r2SCAN predicts that tetragonal (P42/nmc) Hf0.75Zr0.25O2 with Ti on 3.12% of the cation sites (stress-free, one quasi-random Hf23Zr8TiO64 cell) (remark: not checked against measurements) has an orientationally averaged ε∞ of 4.86. r2SCAN+rVV10 predicts that the RuCp2/Ni(100) adsorption system with no coadsorbates (coverage 1.04 per nm², intact) (remark: partly dissociated, with a bond stretched by over 18%) has a shortest Ru_ads–Ni_surf bond distance of 2.50 Å, a shortest C_ads–Ni_surf bond distance of 1.97 Å, a largest Δr(Ru–C) upon adsorption of 2.593 Å, a largest C-C bond length change upon adsorption of 0.044 Å and a largest Δr(C–H) upon adsorption of 0.043 Å. rev-vdW-DF2 gives the transition state for diffusion of H into the Si-terminated hexagonal MoSi2(10-11) surface (the most weakly bound atom of an adsorbed layer of 9.8 H atoms/nm² (7 per cell), with the others left on the surface, between its most stable site up to 2.15 Å deep and that 2.15 to 4.3 Å deep) a H vibrational frequency (lower of two transverse modes, frozen lattice) of 1186 cm^-1 and a larger of the two hydrogen normal-mode frequencies transverse to the reaction path with the host immobilized of 1782 cm^-1. r2SCAN on HSE06 geometries predicts that the Nb–vacancy complex (Nb_Hf–V_O) in monoclinic hafnium(IV) oxide in P2₁/c, #14 (charge -1, spin 1, on the O site with 4 Hf at a mean 2.20 Å, about C1 symmetry, nucleus: Hf with 7 O at 2.04 to 2.28 Å, 3.32 Å from the atom with the most spin) (remark: hardly checked against measurements for such a metal; the isotropic part lacks core polarization) has an isotropic hyperfine coupling constant of ¹⁷⁷Hf of 5.04 MHz and a dipolar ¹⁷⁷Hf hyperfine coupling constant T (A∥ = a_iso + 2T) of -0.19 MHz. HSE06 on r2SCAN geometries predicts that a Ga atom (with a share of the trapped electrons; neighbours O at 1.86, 1.87 and 1.99 Å; nearest metal In at 2.64 Å; 4.09 Å from the defect) at interstitial H (charge -1; as a hydroxyl; nearest metals In at 2.5 Å, Ga at 2.6 Å, In at 2.6 Å, In at 2.7 Å and In at 3.3 Å) in amorphous In-Ga-O with In:Ga = 2:1 (remark: such values missed their lab check; a learned potential made the glass; metals trap two of the electrons, and in HSE06 such forms are almost never as stable as charge +1; the sign means little, as η is near 1) has a gallium-71 quadrupolar coupling C_Q of -29.8 MHz and an asymmetry ηQ of the quadrupole coupling tensor of 0.94. r2SCAN predicts that N hopping between interstitial positions in C-type scandium sesquioxide (path: the lowest for long-range travel, charge +3) (remark: not checked against measurements) has a migration energy barrier of 0.58 eV. a mean-field microkinetic model on RPBE//rev-vdW-DF2 (worse than guessing on published processes) predicts that thermal ALD of Rh on Rh(211) from Rh(MeCp)(chd), then O2, then H2 (doses: 10 Pa for 2 s then 100 Pa for 10 s then 100 Pa for 10 s, with 5 s purges, chd: 1,3-cyclohexadiene) (remark: this model missed its lab check; every site acts as a step edge in the model; the precursor already loosens a ligand as it lands; the model has no sink for the precursor's carbon, so any that stays limits growth; etching; that may be false, as this functional puts deposition too far uphill; the outcome rests on a by-product's vapour pressure, which is very unsure; etching may be this functional's error) has a net growth per cycle of rhodium at a deposition temperature of 400 °C of -1.5 atoms/nm². HSE06 ΔSCF on r2SCAN+rVV10 geometries predicts that a Ta atom (in C8H24N4O3Ta; bonded to 4 N and O, and to O of the surface) of the adsorbed product of the step O-Ta(NMe2)4* + O3 → O-Ta(NMe2)3(NMeCH2-OOOH)* (earlier: Ta(NMe2)5 binds at O-H and loses NMe2 as HNMe2) on (101) surface of α-cristobalite SiO₂ with a single-silanol density of 4.9 nm⁻² (coverage 0.61 per nm²) (remark: not checked against measurements; the product may have lower forms; less sure for a transition metal in a compound) has a Ta 4f7/2 BE shift referenced to Ta bonded to 5 N in the free pentakis(dimethylamino)tantalum molecule of 1.26 eV. PBEsol on HSE06 geometries gives the Be–Ti complex (Be_Ga–Ti_Ga) in beta-gallium sesquioxide (charge +1, spin 1/2, on the Ga site with 4 O at a mean 1.84 Å and the Ga site with 6 O at a mean 2.00 Å, about Cs symmetry, nucleus: Ga with 4 O at 1.83 to 1.88 Å, 3.35 Å from the atom with the most spin, mean of 2 alike) a ⁶⁹Ga nuclear quadrupole coupling eQV_zz/h of 19.9 MHz and a spin-up minus spin-down electron count in the atom's Voronoi cell of 0.000 electrons. r2SCAN predicts that Mo(Cr) Σ3 (112)/[11̄0] symmetric tilt grain boundary, bcc Mo host with Cr at the boundary (substituting on the most compressed Mo site, one solute atom per 0.73 nm²) (remark: this method missed its lab check) has a segregation energy ΔE_seg from a bulk Mo substitutional site (negative if bound) of 0.03 eV. HSE06 gives the O–Sc complex (O_C–Sc_Si) in 4H-carborundum (4H polytype, charge 0, spin 1/2, on the hexagonal site of C and the quasi-cubic site of Si, about C1 symmetry, nucleus: Si with 4 C at 1.87 to 1.89 Å, 2.93 Å from the atom with the most spin) (remark: the isotropic part lacks core polarization) an A_iso(²⁹Si) of -34.1 MHz and a ²⁹Si anisotropic hyperfine parameter b (with A∥ = a + 2b) of -2.94 MHz. r2SCAN+rVV10 predicts that a Ge atom (in Cl3Ge; bonded to 3 Cl, and to Si of the surface) of reacted GeCl4 (split into Cl3Ge (on Si) and Cl (on Si)) on OH/H-terminated Si(100)-(2×1) (one of each per dimer, all OH on the same side of the dimer row) (coverage 0.85 per nm²) (remark: the surface is metastable, as it has a lower form; includes a rearrangement of the slab; other products may be lower) has a shortest Ge-Cl bond distance of 2.15 Å, a longest Ge–Cl bond of 2.19 Å, a Ge–Si bond length to the surface of 2.40 Å and a Δz above the uppermost heavy atom of the adsorbate-free surface of 0.8 Å. r2SCAN predicts that an O atom (bonded to 2 In, 1 Ga and 1 Zn; 3.36 Å from the defect) at an O vacancy holding one H (charge +1; as H on metal; the missing O was bonded to 2 In, 1 Ga and 1 Zn; nearest metals Ga at 1.9 Å, In at 2.3 Å, Zn at 2.5 Å, In at 2.7 Å and In at 3.9 Å) in a-InGaZnO (In:Ga:Zn = 4:1:1) (remark: not checked against measurements; a learned potential made the glass; without the cell's charged background, about 0.2 eV higher per unit of positive charge; with the core hole its sign may differ) has an initial-state chemical shift of the O 1s binding energy from its mean in the defect-free film of 0.32 eV and a change in the atom's initial-state O 1s binding energy on introducing the defect of 0.14 eV. HSE06 ΔSCF on r2SCAN geometries predicts that a Ga atom (with a share of the trapped electrons; neighbours O at 1.86, 1.92, 2.01 and 2.35 Å; nearest metal In at 2.76 Å; 3.54 Å from the defect) at an O vacancy holding one H (charge -1; as H on metal; the missing O was bonded to 2 In, 1 Ga and 1 Zn; nearest metals In at 2.1 Å, Zn at 2.1 Å, Ga at 2.3 Å, In at 2.9 Å and Ga at 3.4 Å) in a-InGaZnO (In:Ga:Zn = 2:3:1) (remark: not checked against measurements; a learned potential made the glass; it may ionize in a larger cell; metals trap two of the electrons, and in HSE06 such forms are almost never as stable as charge +1; without the cell's charged background, about 0.2 eV higher per unit of positive charge) has a Ga 2p core-level binding energy shift relative to the Ga average in the defect-free film of -0.51 eV. LC-ωPBE-D3(BJ)/SMD//B3LYP-D4 predicts that Ge-Si bond breaking by OH⁻(aq) in SiGe modeled as a Ge(SiH₃)(OH)₂-SiH₃ cluster (2 further explicit waters, etchant at 1 mol/L, associative path) (remark: this method missed its lab check; the change with temperature is unreliable; ωB97M-V's barriers for Ge and SiGe are far above those from measured etch rates) has a log10 of the Eyring rate constant per bond (s⁻¹) at 80 °C and 1 M etchant of 0.5. r2SCAN gives an O atom (bonded to 2 In and 1 Zn; 3.08 Å from the defect) at an O vacancy with one H 2.1 Å away (charge -1; as H on metal; the missing O was bonded to 1 Ga and 3 Zn; the metals nearest to the vacant site are Ga at 1.7 Å, Zn at 1.8 Å, Zn at 2.0 Å, Zn at 2.6 Å and Zn at 2.7 Å) in amorphous InGaZnO₄ generated with a cooling rate of 270 K/ps (remark: such values missed their lab check; a learned potential made the glass; it may ionize in a larger cell; metals trap two of the electrons, and in HSE06 such forms are almost never as stable as charge +1; includes a lasting rearrangement of the glass) a ¹⁷O NMR quadrupolar coupling parameter C_Q of 4.74 MHz and an asymmetry ηQ of the quadrupole coupling tensor of 0.04.